First-principles data

| compound | space group | theory | remark | result |
|---|---|---|---|---|
| RbIrS₂ | R3m | MVS | - | orientationally averaged effective hole mass (harmonic average) 1.127 m₀ |
| AgCd₂GaSe₄ | I4̄2m | DFT (r2SCAN) | - | orientationally averaged effective hole mass (harmonic average) 0.277 m₀; Γ-point frequency of the computational cell's topmost phonon branch 236.1 cm-1 |
| ZrSn₂O₆ | P3̄1m | vdW-DF3-opt1 | doubtful | orientationally averaged effective hole mass (harmonic average) 1.236 m₀ |
| Ba₂TlInSb₂ | Cm | DFT (PBEsol) | - | orientationally averaged effective hole mass (harmonic average) 0.350 m₀; arithmetic mean of the Voigt and Reuss shear moduli 17.83 GPa; isotropic Young's modulus in the Voigt–Reuss–Hill (VRH) scheme 45.12 GPa; Γ-point frequency of the computational cell's topmost phonon branch 130.3 cm-1; alloy formation enthalpy from the P63mc parent compounds BaTlSb and BaInSb 0.948 meV atom⁻¹; Hill-averaged Poisson ratio 0.265 |